Mn-Fe-Al compound Mn2FeAl3 (P4/mmm, tetragonal), lead-on-aluminum substitution (13-fold site), substituted fraction x = 1/12 by HISS => DOS within ~0.4 eV of EF 0.275 states/eV per atom, DOS spin polarization near EF -45.58 %, M_tot per cell 31.96 μB, maximum local spin moment 3.900 μB
CaPd2Sn (P63/mmc), Pb substituting for Sn, 1 in 8 by vdW-DF-cx => DOS within ~0.4 eV of EF 0.509 states/eV per atom
BaVAs2O8 (C2/m, monoclinic), (100) slab, 8.2 Å slab by vdW-DF2 => valence band maximum below the vacuum level 6.88 eV
platinum boride Pt4B (R-3m, rhombohedral), (0001) slab, 21.0 Å slab by PBEsol => workfunction 5.60 eV
potassium lead phosphide KPbP (P63mc, hexagonal), (11-20) slab, 8.3 Å slab by HSE06 => EA 2.44 eV
Y5Ag2In (I4/mcm), neutral Y vacancy (14-fold site), 32-atom cell by r2SCAN+D3(BJ)-ATM => DOS within ~0.4 eV of EF 1.109 states/eV per atom
Ca-Ag-Sn compound CaAg2Sn (Pmmn, orthorhombic), hafnium-on-calcium substitution, substituted fraction x = 1/8 by r2SCAN => substitution energy E_sub 1.80 eV
magnesium silver gallium selenide Mg2AgGaSe4 (I-42m, tetragonal), (100) slab, 14.9 Å slab by r2SCAN+rVV10 => valence band maximum below the vacuum level 6.14 eV
wurtzite-stannite Ag2HgSnS4, bismuth-on-tin substitution, substituted fraction x = 1/4 by r2SCAN => cell length a 8.120 Å, cell length b 7.233 Å, lattice parameter c 6.827 Å, average nearest-neighbor distance at the 4-coordinate dopant site 2.616 Å, ΔV/V (per-atom volumes) 1.286 %
zirconium iron boride ZrFe3B2 (P6/mmm, hexagonal), copper-on-iron substitution, substituted fraction x = 1/18 by r2SCAN => DOS within ~0.4 eV of EF 0.616 states/eV per atom, DOS spin polarization near EF -37.39 %, M_tot per cell 19.1 μB, maximum local spin moment 1.675 μB
La-Pd-Ga-Al compound LaPdGaAl (R3m, rhombohedral) by BLYP (remark: doubtful: it includes the strain energy of another functional's geometry) => E_f -0.68 eV/atom
hafnium niobium carbide Hf2Nb2C3 (C2/m, monoclinic) by r2SCAN-L => DOS within ~0.2 eV of EF 0.316 states/eV per atom
WC-type MoC, ruthenium-on-molybdenum substitution, substituted fraction x = 1/18 by vdW-DF3-opt2 => DOS within ~0.4 eV of EF 0.215 states/eV per atom
Y3RhPd2InSn2 (Amm2, orthorhombic), (010) slab, 13.3 Å slab by SOGGA (remark: doubtful) => DOS within ~0.2 eV of EF 0.482 states/eV per atom
Ba-Rh compound Ba3Rh (Cmcm, orthorhombic) by HSE06 (remark: doubtful: it includes the strain energy of another functional's geometry) => E_f -0.20 eV/atom
Au-Cu compound Au5Cu (P-62m, hexagonal), lithium-on-gold substitution (next to 9 Au and 3 Cu), substituted fraction x = 1/30 by PBEsol (remark: doubtful: the average over energy may be far from the value at the Fermi level itself, and can even change the other way) => DOS within ~0.4 eV of EF 0.335 states/eV per atom